LaY2LuO6 (P3m1)
functional: PBEsol
density: 7.152 g/cm3
average distance from each atom to its closest neighbor: 2.281 Å
a: 3.684 Å